Calculated properties

Q: What does RPBE//rev-vdW-DF2 give for the reaction CH3OH* → CH3* + OH* on Ir(211) precovered with 1.6 hfac per nm² (1.82 nm² cell, hfac: hexafluoroacetylacetonate) (remark: any barrier to entering the layer is left out)?
A: The energy of the transition state relative to the gas-phase reactant is 0.94 eV.

Task: estimate the binary-encounter-Bethe (BEB) theory on G0W0 levels//ωB97X-D3(BJ) result for gaseous B(SiH3) (name: (silyl)boron) (remark: not checked against measurements; a structure keeps a stray imaginary mode).
Answer: total electron-impact ionization cross section at 10 eV 0.351 Å², total electron-impact ionization cross section at 12 eV 0.835 Å², total electron-impact ionization cross section at 15 eV 1.83 Å², total electron-impact ionization cross section at 20 eV 3.70 Å², total electron-impact ionization cross section at 30 eV 5.99 Å² and total electron-impact ionization cross section at 50 eV 7.24 Å²

Task: estimate the HSE06//r2SCAN+rVV10 result for the removal of one surface atom as SiI4(g) on Si(110), with one H on each top Si atom, after replacing 7.2 H per nm² by I (1.25 nm² cell) (remark: not checked against measurements; a rebuilt layer, which a real surface needn't reach; an upper bound).
Answer: removal energy (at the easiest site found, with any ligands taken from the surface) 4.08 eV

Q: What does r2SCAN+rVV10 give for the reaction B2H6(g) → BH3* + BH3(g) (dissociative adsorption) at the two atoms of one dimer (bare Ge and bare Ge) on otherwise H-covered Si(001)-2×1, with its top three layers of Ge (2.36 nm² cell)?
A: The zero-point correction to the adsorption energy before reaction is 0.03 eV and the zero-point correction to the reaction energy (from the separated reactants to the separated products) is -0.21 eV.

Task: estimate the r2SCAN+rVV10 result for the etch step (*N)2(*NH)Hf(NH2) + HF(g) → (*N)2(*NH)HfF + NH3(g) (HF replacing NH2; Hf in place of the reacting Si atom; the site also has a dative bond to *NH) on β-Si3N4(0001) with 6.0 NH2 and 6.0 NH per nm² (1.50 nm² cell) (remark: this method missed its lab check on barriers; a higher saddle may lie on the way; the saddle covers only a later part of the step; the saddle covers only part of the step; the saddle may be that of another motion).
Answer: reverse barrier (from the adsorbed products) 0.19 eV

Q: What does r2SCAN meta-GGA give for a Ga atom (bonded to 5 O; 3.43 Å from the defect) at interstitial H (charge -1; as H on metal; nearest metals Ga at 1.6 Å, Ga at 1.8 Å, Ga at 2.8 Å, Ga at 2.9 Å and Ga at 3.0 Å) in Ga2O3 (amorphous) (remark: such values missed their lab check; a learned potential made the glass; usually not the lowest form at this charge)?
A: The quadrupole coupling C_Q of ⁷¹Ga is -15.4 MHz and the field-gradient asymmetry η is 0.71.

Q: What does HSE06 hybrid DFT give for a complex of N on a lattice site and N on a lattice site in cubic diamond (carbon) (charge +1, spin 1/2, about D3d symmetry)?
A: The net spin on all the C atoms is 0.14 electrons and the net spin on all the N atoms is 0.86 electrons.

Task: estimate the HSE06 on r2SCAN geometries result for a Zn atom (bonded to 4 O; 2.54 Å from the defect) at interstitial H (charge +1; as a hydroxyl; nearest metals Zn at 2.4 Å, Zn at 2.5 Å, Zn at 2.5 Å, Zn at 2.6 Å and In at 2.7 Å) in non-crystalline In-Zn oxide of metal composition In:Zn = 1:5 (remark: such values missed their lab check; a learned potential made the glass).
Answer: quadrupole coupling C_Q of ⁶⁷Zn 15.2 MHz

Task: estimate the ωB97M-V/C-PCM//B3LYP-D4 result for the aqueous cleavage of the Si-N bond of Si(NH2)3-N(CH3)SiH3 (a cluster model of SiCN) by water (3 further explicit waters, in pure water, associative path) (remark: this method missed its lab check).
Answer: Gibbs energy of the third intermediate relative to the separated reactants (adduct, 25 °C) 14.2 kJ/mol, Gibbs energy of the fourth intermediate relative to the separated reactants (adduct, 25 °C) 47.4 kJ/mol and Gibbs energy of the fifth transition state relative to the separated reactants (Si-N breaks, 25 °C) 43.8 kJ/mol

Q: What does r2SCAN meta-GGA give for the 18 Ga atoms in non-crystalline In-Ga oxide of metal composition In:Ga = 3:1 (defect-free, quenched sample 8) (remark: not checked against measurements; a learned potential made the glass)?
A: The standard deviation over atoms of the initial-state Ga 1s shift is 0.17 eV, the lowest initial-state Ga 1s binding-energy shift (relative to their mean) is -0.23 eV and the highest initial-state Ga 1s binding-energy shift (relative to their mean) is 0.34 eV.

Q: What does r2SCAN on HSE06 geometries give for N on O's site next to Nb on Hf's site in monoclinic HfO2 (P21/c) (charge +1, spin 1/2, on the O site with 3 Hf at a mean 2.08 Å, about C1 symmetry, nucleus: O with 1 Nb at 1.92 Å and 2 Hf at 2.15 to 2.23 Å, 2.65 Å from the atom with the most spin) (remark: this charge is never the stable one)?
A: The quadrupole coupling eQVzz/h of ¹⁷O is -1.37 MHz and the net spin on the atom (in its Voronoi cell) is 0.073 electrons.

Q: What does r2SCAN meta-GGA give for an O atom (bonded to 3 In and 1 Zn at 1.87 to 2.42 Å) in amorphous In-Ga-Zn oxide (In:Ga:Zn = 2:1:1) (defect-free, quenched sample 8) (remark: such values missed their lab check; a learned potential made the glass)?
A: The quadrupole coupling C_Q of ¹⁷O is 2.44 MHz and the field-gradient asymmetry η is 0.17.

Q: What does RPBE-D3//r2SCAN+rVV10 give for adsorbed N2H4 on hydroxylated bixbyite-type In2O3(111), 3.4 bridging OH/nm² (coverage 0.56 per nm², intact) (remark: not checked against measurements)?
A: The adsorption energy (negative if bound) is -1.15 eV.

Task: estimate the rev-vdW-DF2 result for the reaction Rh(EtCp)(CO)2* → Rh(EtCp)(CO)* + CO* on Rh(111) precovered with 10.2 H per nm² (1.57 nm² cell).
Answer: Rh-C distance in the transition state (breaking bond) 2.54 Å, magnitude of the transition state's imaginary frequency (rigid slab) 100 cm-1, net Bader charge on the adsorbate in the transition state 0.04 e and zero-point correction to the forward barrier -0.02 eV

Task: estimate the r2SCAN+rVV10 result for the etch step (*Br)(*P)GaBr2 → the surface without it + GaBr3(g) (GaBr3 leaving; once the site has reacted with 3 Br2) on bare GaP(110) surface (1.25 nm² cell).
Answer: zero-point correction to the reaction energy (to the separated products) -0.03 eV

Q: What does r2SCAN+rVV10 give for a single Ti adatom on bare TaC(100) (remark: functionals disagree on its spin)?
A: The distance to the nearest C atom (at the easiest hop's saddle) is 1.99 Å, the height above the clean surface's outermost atom (at the easiest hop's saddle) is 1.81 Å, the Bader charge (at the easiest hop's saddle) is 0.79 e and the magnitude of its Hirshfeld spin moment (at the easiest hop's saddle) is 0.65 μB.

Task: estimate the r2SCAN meta-GGA result for an O atom (bonded to 2 Ga and 1 Zn; 3.84 Å from the defect) at interstitial H (charge +1; as a hydroxyl; nearest metals Ga at 2.4 Å, Zn at 2.5 Å, Ga at 2.8 Å, Zn at 2.9 Å and Ga at 3.1 Å) in amorphous In-Ga-Zn oxide (In:Ga:Zn = 3:2:1) (remark: such values missed their lab check; a learned potential made the glass).
Answer: quadrupole coupling C_Q of ¹⁷O 5.33 MHz and field-gradient asymmetry η 0.38

Q: What does r2SCAN meta-GGA give for a Ca-on-Ta substitution in ditantalum nitride (Ta2N) (P-31m, #162) (rich limits set by the pure elements or spontaneous vacancies, ignoring other compounds) (remark: not checked against measurements)?
A: The solution energy (Ta-rich, Ca from bulk Ca) is 1.49 eV and the solution energy (N-rich, Ca from bulk Ca) is -0.06 eV.

Task: estimate the r2SCAN on HSE06 geometries result for a complex of a N-on-O substitution and a N-on-O substitution in α-quartz germanium dioxide (charge -1, spin 1/2, about C1 symmetry, nucleus: O with 2 Ge at 1.72 to 1.79 Å, 5.78 Å from the atom with the most spin) (remark: this charge is never the stable one; in a test radical the isotropic part was over 25% off the all-electron value).
Answer: isotropic ¹⁷O hyperfine coupling a -8.74 MHz and axial ¹⁷O hyperfine coupling b (A∥ = a + 2b) -1.09 MHz

Q: What does PBEsol at r2SCAN's lattice give for a complex of a Mg-on-Si substitution and the C self-interstitial in 4H-silicon carbide (P63mc, #186) (4H polytype, charge +1, Cs symmetry, local vibrational mode: the 3rd highest of 8, mostly of atoms other than the defect's C and Mg) (remark: may lie within the host's longitudinal optical band)?
A: The harmonic wavenumber is 964 cm-1.

Q: What does DFT (PBEsol) give for diffusion of the interstitial C along the Σ3 (111)[1-10] symmetric tilt grain boundary in fluorite NiSi2 (remark: not checked against measurements; some host atoms leave their sites in the lowest form)?
A: The segregation energy from the same defect in bulk NiSi2 (negative if bound) is -1.55 eV.

Task: estimate the r2SCAN+rVV10 result for K adsorbed on free-standing single-layer GaSe.
Answer: most stable charge with Fermi level in mid gap 1 e

Task: estimate the PBEsol (partly with r2SCAN force constants) + T-matrix and Boltzmann transport result for a B-on-N substitution in wurtzite gallium nitride (P63mc, #186) (charge -1, 1 unpaired electron, no free-carrier scattering, 1e20 defects/cm³) (remark: the same calculation in r2SCAN missed its lab check on dopants that give free carriers; leaves out scattering by the defect's spin or reorientation; the change in the bonds probably reaches beyond the atoms calculated; from a small supercell, whose images affect the defect strongly).
Answer: mean phonon-defect scattering rate from the mass change alone (1 THz) 9.8e-05 ns⁻¹, mean phonon-defect scattering rate from the mass change alone (1.5 THz) 0.00049 ns⁻¹, mean phonon-defect scattering rate from the mass change alone (2 THz) 0.0015 ns⁻¹, mean phonon-defect scattering rate from the mass change alone (3 THz) 0.0075 ns⁻¹, mean phonon-defect scattering rate from the mass change alone (4 THz) 0.030 ns⁻¹ and mean phonon-defect scattering rate from the mass change alone (6 THz) 0.041 ns⁻¹

Q: What does transition-state theory on rev-vdW-DF2//r2SCAN+rVV10 give for the reaction O-WF5* + HCOOH → O-WF4(O2CH)* + HF (co-reactant's ligand exchange; following O-H* + WF6 → O-WF5* + HF; the grafted W is bonded to one O of the surface) on OH-terminated α-cristobalite SiO2(101) with 4.9 OH nm⁻² as single silanols (1.63 nm² cell) (remark: r2SCAN+rVV10 missed its lab check on barriers; a higher saddle may lie on the way; the products lie above the transition state)?
A: The log10 of the rate constant of crossing the barrier in s⁻¹ (from the adsorbed state, 300 °C) is 2.6 and the log10 of the rate constant of crossing the barrier in s⁻¹ (from the adsorbed state, 400 °C) is 4.0.